Computed values

zinc telluride (ZnTe) [#216], Ag substituting for Zn at the (111) coherent twin boundary, rotational twin, charge state -1
functional: HSE06 on r²SCAN geometries
remark: not checked against measurements
segregation energy (on the site nearest the fault plane, negative if bound, from the side of the polar fault on which the guest's energy is lower): -0.001 eV

SiHBr2/Mo3Si(110) (Si-terminated)
functional: optB88-vdW//rev-vdW-DF2
remark: the same calculation in rev-vdW-DF2 missed its lab check
formation energy (against HBr(g), SiH4(g) and H2(g)): -3.05 eV

α-cristobalite SiO2(101) surface with 4.9 single silanol groups per nm², O atom (in C4H10AlO4; bonded to 2 O) of the adsorbed product of the step O-AlMe(OiPr)* + O3 → O-AlMe(OCMe2-OOOH)* (earlier: AlMe2(OiPr) monomer binds at O-H and loses Me as CH4), areal coverage of 0.61 per square nanometer
functional: r²SCAN on r²SCAN+rVV10 geometries
remark: the product may have lower forms
Bader charge of O (ground state): -0.07 e

a free-standing (111) film of 8 cation layers cut from non-polar orthorhombic (Pbcn) ZrO2, indexed on a 5.0 × 5.6 × 5.2 Å cell, bare
functional: r²SCAN+rVV10
remark: not checked against measurements; the Pbcn crystal isn't quite a minimum; it may have no barrier to the lower form; only metastable
surface energy (mean of both faces): 1.54 J/m²
energy relative to the bulk monoclinic (P21/c) phase: 431.2 meV per cation
energy above the lowest structure found for this film: 96 meV per cation
magnitude of the difference between its faces' vacuum levels: 0.01 eV